{"formula": "CaAgAuZn2", "sg": "Imm2", "xc": "r²SCAN", "ΔEf [eV/atom]": -0.36}
{"formula": "C10H17N5O5", "sg": "#4", "xc": "r2SCAN+rVV10", "ΔEf [eV/atom]": -0.43}
{"formula": "Al5 S21 Y9", "sg": "#146", "xc": "r²SCAN", "ΔEf [eV/atom]": -2.00}
{"formula": "η-MgZn2", "sg": "P63/mmc", "experimental value": "formation enthalpy = -32.7 kJ/mol (MgZn2 type (C14), 298 K)", "xc": "r²SCAN", "ΔEf [eV/atom]": -0.17}